With PBEsol ΔSCF on r²SCAN+rVV10 geometries, we obtain for a surface Zn atom (bonded to 3 O, and to Cl of the adsorbate; 1.4 Å below the adsorbate-free surface's top heavy atom; Zn-O 1.92 to 1.96 Å, Zn-adsorbate Cl 2.41 Å) beside intact adsorbed HfCl4 on hydroxylated wurtzite ZnO(0001), with 5.6 bridging OH per nm² (coverage 0.92 per nm²) (remark: its lab check passed, but had no case like this; the slab has an unscreened polarization field; the slab's own field lowers the top's lines by roughly 0.2 eV against the substrate's; a bond of the surface opens) a core-level Zn 2p3/2 binding-energy shift (relative to the substrate's own line) of 0.37 eV.